Computed values

At the TM level, the (1 1 0) surface plane of MgRh$_{3}$In$_{2}$ (P4/mmm) (6.7 Å thin film) shows a theoretical band gap of 0.00 eV. According to PBEsol, neutral Vac$_{\mathrm{Ge}}$ in SrNiGe$_{2}$ (R-3m) (32-site supercell) has a density of states within about 0.4 eV of the Fermi level of 0.396 states/eV per atom. At the HSE06 level, ScZrCoGe2 (C2/m) shows a density of states within about 0.4 eV of the Fermi level of 0.316 states/eV per atom. According to HSE06, the (0 1 0) surface plane of SrLaGa$_{2}$ (P2$_{1}$/m) (10.8 Å thin film) has a work function of 2.95 eV. According to r2SCAN, the (0 0 1) surface plane of LaNiAu$_{2}$ (Cmcm) (15.0 Å thin film) has a surface energy of 1.23 J/m². At the PBEsol level, Ni$_{\mathrm{V}}$ in Rb$_{2}$LiVF$_{6}$ (Fm-3m) (1 out of 4) (remark: doubtful: two programs disagree under PBEsol) shows a net spin moment of the cell of 3 μB and a largest spin moment on one atom of 1.655 μB. According to PBEsol, BaAsF (Cmcm) has an energy of formation of -2.37 eV per atom. At the r2SCAN+SOC level, PdPt3Au2Zn2 (I4mm) (remark: doubtful: it includes the strain energy of another functional's geometry) shows an energy of mixing from Pd2AuZn and Pt2AuZn in the P4/mmm structure of -0.159 meV/atom. According to r2SCAN+SOC, Zr$_{\mathrm{Ti}}$ in ScTiNi$_{4}$Al$_{2}$ (P4/mmm) (1 out of 4) has a substitution energy of 0.23 eV. According to PBEsol, the (11-20) surface plane of GeSi$_{6}$C (R3m) (9.2 Å thin film) has a surface energy of 1.26 J/m². At the PBEsol level, Pt2NiIn4 (R-3m) shows a density of states within about 0.2 eV of the Fermi level of 0.516 states/eV per atom. At the r2SCAN level, the (001) surface of ZrNbSb (I4/mmm) (22.3 Å film) shows a work function of 3.35 eV.